## Y$_3$ReO$_7$ [No. 20]
r²SCAN results
vibrational Helmholtz energy A$_{vib}$ at 50 K: 63 meV/atom
vibrational Helmholtz energy A$_{vib}$ at 100 K: 61 meV/atom
vibrational Helmholtz energy A$_{vib}$ at 200 K: 51 meV/atom
vibrational Helmholtz energy A$_{vib}$ at 298 K: 34 meV/atom
vibrational Helmholtz energy A$_{vib}$ at 600 K: -55 meV/atom
vibrational Helmholtz energy A$_{vib}$ at 1000 K: -230 meV/atom